Calculated properties

| Crystal | Case | Functional | Remark | Result |
|---|---|---|---|---|
| Co at the Σ5 (001) twist grain boundary in fcc Ir | 1.35 solute atoms per nm² | r²SCAN | this method missed its lab check | ΔE_seg of the lowest-energy segregation site vs. the most stable bulk Ir site (negative = favourable) -0.15 eV |
| Al diffusion along the coincidence interface of Ir(111) with Ti-terminated TiN(111) | matched at 16:13 surface cells, rotated by 13.9°, TiN strained by 0.8% and 0.8% | RPBE | the same calculation in r2SCAN missed its lab check; an idealized interface; metastable, as the host can rebuild around the defect | energy of the segregated solute minus that at its most stable site in bulk Ir -0.05 eV |